Computed values

Crystal & Space group & Functional & ΔE$_f$ [eV atom⁻¹] \\
\hline
Cu2ScGaO4 & C2/c & HSE06 & -1.95 \\
Ag5ZnBeAl5Te12 & C2 & HSEsol & -0.46 \\
CdIn3GeN5 & P2221 & r2SCAN & -0.08 \\
N$_9$Zr$_7$ & #12 & r2SCAN & -1.83 \\
Hf$_3$Lu$_2$N$_6$ & #12 & PBEsol & -1.79 \\
As$_2$Cd$_2$Ra & #164 & r2SCAN+rVV10 & -0.74 \\
AlHf$_7$O$_{32}$Sr$_{16}$ & #6 & PBE0 & -3.19 \\
Pt$_8$Ru & #162 & r2SCAN & 0.00 \\